compound & space group & system & theory & remark & result \\
\hline
RhNi4Al5 & P4/mmm & - & PBEsol & - & elastic stiffness c33 233.4 GPa; elastic stiffness c44 125.5 GPa; Poisson's ratio from the Hill-averaged bulk and shear moduli 0.302; longitudinal sound speed in the polycrystalline material 6.670 km/s; S-wave velocity of the polycrystalline material 3.555 km/s; Debye temperature from elastic constants 515.9 K \\
Po(0001) & R-3m & 12.6 Å film & PBEsol & - & work function φ 4.44 eV \\
HPbOI & Pnma & (010) surface, 4.2 Å film & r2SCAN+rVV10 & - & ionisation energy 5.61 eV \\
rock-salt HfC & Fm-3m & fluorine-on-carbon substitution, 1 in 16 & PET-MAD-S 1.6 (machine-learned potential) & - & substitution energy E_sub -3.54 eV \\
Zr2ZnAl & I4/mmm & (100) surface, 6.4 Å film & PET-OMat-S (machine-learned potential) & - & γ_surf 1.44 J m-2 \\
Al4CuTi2(11-20) & R3m & 4.2 Å film & HSE12 & doubtful: the cells may differ in a second way, such as a distortion that only some of them made, so their differences needn't come from the stated change & work function φ 4.07 eV \\
ordered Ag2Si0.5Ge0.5S3 & Cm & - & PBEsol & - & conduction-band effective mass 0.17 m_0 \\
AgHg3BiO6 & R-3c & - & r2SCAN+D3(BJ) & - & theoretical energy gap 0.44 eV \\
ordered SrSi0.25Ge0.75 & Pmm2 & - & r2SCAN+rVV10 & - & electronic density of states near the Fermi level (within about 0.4 eV) 0.360 states/eV per atom \\
Y2NiZn & P4/mmm & (110) surface, 12.1 Å film & HSE06 & - & work function φ 3.33 eV \\
Mg2La3Ag & C2/m & Zr substituting for La (next to 4 Ag, 6 La and 4 Mg), 1 in 12 & TASK & - & electronic density of states near the Fermi level (within about 0.4 eV) 0.829 states/eV per atom \\
Ta2VRu5 & Pbam & Hf substituting for V, 1 in 4 & r2SCAN & - & electronic density of states near the Fermi level (within about 0.4 eV) 0.519 states/eV per atom \\
Mg2NiS3O & Amm2 & - & LDA & - & electronic density of states near the Fermi level (within about 0.4 eV) 0.309 states/eV per atom; alloy formation enthalpy from the Cmmm parent compounds Mg2NiO4 and Mg2NiS4 89.46 meV per atom \\
Cu7Si & Fm-3m & neutral copper monovacancy (next to 12 Cu), 32-atom cell, Si-rich & HSE06 & doubtful: it includes the strain energy of another functional's geometry & formation energy E_f 0.43 eV \\
AlCuMg2 & P4mm & zinc-on-magnesium substitution (next to 1 Al, 4 Cu and 8 Mg), 1 in 16 & AM05 & doubtful: it includes the strain energy of another functional's geometry & substitution energy E_sub 0.09 eV \\
VHf6CN6 & I4/mmm & tungsten-on-hafnium substitution (site 3 of 3), 16.7% W & optB88-vdW & - & electronic density of states near the Fermi level (within about 0.4 eV) 0.445 states/eV per atom \\